DFT results

Task: estimate the r²SCAN result for an In atom (bonded to 5 O; 3.66 Å from the defect) at interstitial H (charge -1; as a hydroxyl; nearest metals Zn at 2.4 Å, In at 2.7 Å, In at 2.8 Å, Zn at 2.9 Å and In at 2.9 Å) in amorphous InGaZnO4 of low density (4.75 g/cm³) (remark: not checked against measurements; a learned potential made the glass; metals trap two of the electrons, and in HSE06 such forms are almost never as stable as charge +1; includes a lasting rearrangement of the glass; without the cell's charged background, about 0.2 eV higher per unit of positive charge; with the core hole its sign may differ).
Answer: ΔEB(In 1s, initial state) with respect to the pristine-film In average -0.19 eV and initial-state indium 1s core-electron binding energy minus that of the same atom without the defect -0.45 eV

Task: estimate the r²SCAN result for substitutional As on the Ga site in wurtzite gallium nitride (#186) (q = 0) (remark: such values missed their lab check, which had only other elements).
Answer: Ga 2p core-electron binding energy shift ΔCEBE referenced to defect-free bulk (initial-state model, mean of 6 atoms at a distance of 3.2 Å from the defect centre) 0.27 eV, initial-state Ga 2p core-level binding energy shift relative to the pristine crystal, averaged over 3 atoms at 3.3 Å from the defect center (lower value of 2 inequivalent site types at that distance) -0.26 eV, initial-state Ga 2p core-level binding energy shift relative to the pristine crystal, averaged over 2 atoms at 3.3 Å from the defect center (higher value of 2 inequivalent site types at that distance) 0.15 eV and Ga 2p XPS binding energy shift from the pristine host (initial-state approximation, one atom 4.9 Å away from the defect center) -0.47 eV

Task: estimate the r²SCAN result for ZnO (P63mc) with Cd on 2.78% of the Zn sites (1.2×10²¹ cm⁻³) (periodic array of neutral dopants, at the undoped r2SCAN lattice, site symmetry 3m) (remark: not checked against measurements).
Answer: average distance from Cd to its nearest neighbors 2.156 Å, shortest bond length around Cd 2.151 Å, longest Cd nearest-neighbor bond length 2.171 Å, displacement of the Cd atom from its ideal lattice site 0.01 Å and mean nearest-neighbour distance at the substitution site in the pristine host 1.973 Å

Q: What does r2SCAN+rVV10 give for the etch step (*O)SiF3 + HCl(g) + H2O(g) → *OH + H2O(g) + SiClF3(g) (HCl breaking the last Si-O back bond, with H2O as the proton's relay; once the site has reacted with 1 HF) on α-quartz SiO2(0001) with a silanol number of 9.7 OH/nm² (all geminal) (1.44 nm² surface cell) (remark: not checked against measurements)?
A: The relative energy of the separated products (separated reactants = 0) is 0.76 eV, the ΔEr for the most favorable site identified (isolated reactants → isolated products) is 0.35 eV and the ΔE (separated reactants → adsorbed products) is -0.65 eV.

Task: estimate the HSE06 on r2SCAN+rVV10 geometries result for polar orthorhombic (Pca21) ZrO2 with Ga on 12.5% of the cation sites and F on 6.25% of the anion sites (stress-free, one quasi-random Zr28Ga4O60F4 cell, uniform polarization reversal with oxygen crossing the cation planes, through Pbcm).
Answer: calculated energy band gap (at the transition state) 5.35 eV

Task: estimate the HSE06 on r2SCAN geometries result for an excess Co atom in non-crystalline TiO2 (averaged over the lowest-energy site in each cell) (remark: not checked against measurements; a learned potential made the glass).
Answer: charge-state transition level (+3/+2) referenced to the VBM 1.46 eV

Task: estimate the HSE06 (relaxed in HSE06) result for interstitial O in non-crystalline In-Ga oxide of metal ratio In:Ga = 1:5 (where, in charge state 0, a peroxide bond joins an O lying 1.97 and 2.01 Å from two Ga atoms to an O lying 1.95 Å from Ga and 2.23 Å from In) (remark: a learned potential made the glass; not checked against measurements, and a related check on crystals missed; the RPA puts such levels lower in energy; one site in one model).
Answer: charge-state transition level (0/-2) under the CBM 1.09 eV

Task: estimate the PBEsol ΔSCF on r2SCAN+rVV10 geometries result for a Co atom (in C5H5Co; bonded to 5 C, and to 3 Ru of the surface) of the adsorbed product of the step Co(C5H5)(CO)* → Co(C5H5)* + CO* (earlier: CoCp(CO)2 dissociates at its bond to CO) on bare Ru(0001) (coverage 0.99 per nm²) (remark: not checked against measurements; not fully relaxed in its magnetic state; may be in another magnetic state; the product may have lower forms; less sure for a transition metal in a compound).
Answer: core-level Co 2p3/2 binding-energy shift (relative to Co bonded to 7 C in gaseous CoCp(CO)2, after adding the adsorbate-free surface's work function) -2.75 eV

Q: What does ωB97M-V//ωB97X-D3(BJ) give for the Co(SiH3)(CO)⁻ + CO dissociation channel of gas-phase Co(SiH3)(CO)2⁻ (remark: not checked against measurements; spin-contaminated)?
A: The dissociation energy D_0 is 1.14 eV.

Q: What does r2SCAN on r2SCAN+rVV10 geometries give for intact adsorbed SiMe3(OMe) on clean Rh(111) (coverage = 1.01/nm2)?
A: The work function of the adsorbate-covered surface is 3.90 eV.

Task: estimate the PBEsol on r2SCAN+rVV10 geometries result for a perovskite SrTiO3 supercell of 8 formula units with 1 Ti replaced by Mg and another 2 by Nb (zero-stress geometry in P1, lowest-energy atomic arrangement found, axes chosen so that apc ≤ bpc ≤ cpc) (remark: not checked against measurements; its symmetry isn't settled).
Answer: average strontium Born charge along a 2.53 e, average Z*bb(Sr) 2.53 e, mean Sr Born charge Z* parallel to the c axis 2.61 e, average magnesium Born charge along a 2.69 e, average Z*bb(Mg) 2.69 e and mean Mg Born charge Z* parallel to the c axis 2.72 e

Task: estimate the RPBE//rev-vdW-DF2 result for Al(C2H5)3Cl adsorbed on Al-terminated theta-CuAl2(001) (remark: the same calculation in rev-vdW-DF2 missed its lab check).
Answer: E_form using solid Al and CH4, HCl and H2 gases as references 3.50 eV